Computed values

GGA-PBE gives Ba2GdNbO6 (I4/m) a magnetic moment of 0.70 μB/atom. GGA-PBE predicts that FeB-type hafnium monoboride (Pnma) has a magnetic moment of 0.00 μB/atom. r²SCAN gives Lu2Ni2In (P4/mbm) a magnetic moment of 0.00 μB/atom. r²SCAN predicts that rhombohedral rubidium azide (R$\bar{3}$m) has a magnetic moment of 0.00 μB/atom. r²SCAN gives monoclinic diantimony trisulfide (Cm) a magnetic moment of 0.00 μB/atom. GGA-PBE predicts that orthorhombic Pb$_{2}$AgSbTe$_{4}$ (Cmmm) has a magnetic moment of 0.00 μB/atom. r2SCAN+rVV10 predicts that ZrBr (P3m1) (remark: the magnetic order is undecided) has a magnetic moment of 0.04 μB/atom. r2SCANh gives orthorhombic lanthanum scandium oxide a magnetic moment of 0.00 μB/atom. r2SCAN+rVV10 predicts that tetragonal Mn$_{2}$CsAsTe (I4mm) has a magnetic moment of 0.00 μB/atom. PBE+U gives LiCrO2 (Fd-3m) a magnetic moment of 0.00 μB/atom. r2SCAN+U predicts that monoclinic Mg$_{4}$Mn$_{5}$As$_{6}$O$_{24}$ (C2) has a magnetic moment of 0.00 μB/atom. r²SCAN gives tetragonal MnLiH$_{2}$ (P4/mmm) a magnetic moment of 0.00 μB/atom. GGA-PBE predicts that monoclinic LaCaON (P2$_{1}$/c) has a magnetic moment of 0.00 μB/atom. r²SCAN gives ZrTa4W3C8 (R-3m) a magnetic moment of 0.00 μB/atom. r²SCAN predicts that cubic AlRe$_{2}$Nb (Fm$\bar{3}$m) has a magnetic moment of 0.00 μB/atom. HSEsol predicts that tetragonal thallium indium sulfide (I$\bar{4}$m2) has a magnetic moment of 0.00 μB/atom.